{"compound": "the gas-phase dissociation NbF5(thf) → NbF5 + THF", "system": "thf: tetrahydrofuran", "method": "r2SCAN-D4//ωB97X-D3(BJ)", "remark": "not checked against measurements", "bond dissociation energy at 0 K [eV]": 1.13}
{"compound": "the gas-phase dissociation SeCl(OtBu) → SeCl + OtBu", "method": "r2SCAN-D4//ωB97X-D3(BJ)", "remark": "not checked against measurements", "bond dissociation energy at 0 K [eV]": 2.28}
{"compound": "gas-phase dissociation BMe3(PMe3) → BMe3 + PMe3", "method": "ωB97M-V//ωB97X-D3(BJ)", "remark": "not checked against measurements", "bond dissociation energy at 0 K [eV]": 0.66}
{"compound": "gas-phase dissociation Ru(vtms)(CO)4 → Ru(CO)4 + SiMe3(vinyl)", "system": "vtms: vinyltrimethylsilane", "method": "PBE0-D3(BJ)//ωB97X-D3(BJ)", "remark": "not checked against measurements", "bond dissociation energy at 0 K [eV]": 1.28}
{"compound": "gas-phase dissociation Nb(O)Et3 → Nb(O)Et2 + C2H5", "method": "PBE0-D3(BJ)//ωB97X-D3(BJ)", "remark": "not checked against measurements", "bond dissociation energy at 0 K [eV]": 2.59}
{"compound": "gas-phase loss of an F atom from NbF5(py), giving NbF4(py)", "system": "py: pyridine", "method": "ωB97M-V//ωB97X-D3(BJ)", "remark": "not checked against measurements", "bond dissociation energy at 0 K [eV]": 5.35}
{"compound": "gas-phase LaCl3(CO) fragmenting into LaCl2(CO) and atomic chlorine", "method": "B2GP-PLYP-D3(BJ)//ωB97X-D3(BJ)", "remark": "not checked against measurements", "bond dissociation energy at 0 K [eV]": 5.00}
{"compound": "gas-phase dissociation Pd(OH)(dmap) → Pd(dmap) + OH", "system": "dmap: 1-dimethylamino-2-propoxo", "method": "PBE0-D3(BJ)//ωB97X-D3(BJ)", "remark": "not checked against measurements", "bond dissociation energy at 0 K [eV]": 2.85}
{"compound": "gas-phase dissociation Zr(MeCp)(OMe) → Zr(MeCp) + OCH3", "method": "CCSD(T)//ωB97X-D3(BJ)", "remark": "not checked against measurements; a ground state's spin is unsure", "bond dissociation energy at 0 K [eV]": 5.39}
{"compound": "gas-phase dissociation Pt(allyl)2 → Pt(allyl) + allyl", "method": "CCSD(T)//ωB97X-D3(BJ)", "remark": "not checked against measurements", "bond dissociation energy at 0 K [eV]": 4.10}
{"compound": "the gas-phase dissociation CrO2(OiPr)2 → CrO(OiPr)2 + O", "method": "ωB97M-V//ωB97X-D3(BJ)", "remark": "not checked against measurements; the double hybrid and the other functionals disagree", "bond dissociation energy at 0 K [eV]": 4.04}
{"compound": "gas-phase dissociation BMe3(NHMe2) → BMe3 + HNMe2", "method": "PBE0-D3(BJ)//ωB97X-D3(BJ)", "remark": "not checked against measurements", "bond dissociation energy at 0 K [eV]": 0.74}
{"compound": "gas-phase dissociation TeMe(OtBu) → Te(OtBu) + CH3", "method": "PBE0-D3(BJ)//ωB97X-D3(BJ)", "remark": "not checked against measurements", "bond dissociation energy at 0 K [eV]": 2.21}
{"compound": "the gas-phase dissociation Pt(CO)2(NMe3) → Pt(CO)(NMe3) + CO", "method": "B2GP-PLYP-D3(BJ)//ωB97X-D3(BJ)", "remark": "not checked against measurements", "bond dissociation energy at 0 K [eV]": 0.67}
{"compound": "gas-phase dissociation InMe2(NEtMe) → InMe(NEtMe) + CH3", "method": "CCSD(T)//ωB97X-D3(BJ)", "remark": "not checked against measurements", "bond dissociation energy at 0 K [eV]": 2.73}
{"compound": "gas-phase dissociation Ru(vtms)(CO)3 → Ru(vtms)(CO)2 + CO", "system": "vtms: vinyltrimethylsilane", "method": "B2GP-PLYP-D3(BJ)//ωB97X-D3(BJ)", "remark": "not checked against measurements", "bond dissociation energy at 0 K [eV]": 1.39}